Calculated properties

| compound | functional | remark | thermochemical threshold energy at 0 K [eV] |
|---|---|---|---|
| gas-phase dissociative ionization e⁻ + SiMe2(SH) → SiMe2 + SH⁺ + 2 e⁻ | B2GP-PLYP-D3(BJ)//ωB97X-D3(BJ) | not checked against measurements | 13.18 |